DFT results

r²SCAN run on rhombohedral MgHg2ZnTe4 (R3m), R3m order with 30% unlike pairs finished: atomic volume = 33.3 Å3/atom
EAM (force field) run on tetragonal Pt5Ni4Co (P4/mmm) finished: atomic volume = 12.7 Å3/atom